{"compound": "amorphous Ta2O5 with 4.7 OH per nm²", "system": "surface O atom (bonded to Ta, and to Ta of the adsorbate; 1.0 Å below the adsorbate-free surface's top heavy atom) beside the adsorbed product of the step O-H* + TaCl5 → O-TaCl4* + HCl, coverage 0.79 per nm²", "method": "r2SCAN+rVV10", "remark": "one small patch, and a learned potential made the glass; the surface is metastable, as it has a lower form; the product may have lower forms", "bonded O–Ta distance [Å]": 2.11, "length of the O-Ta bond to the adsorbed species [Å]": 1.77}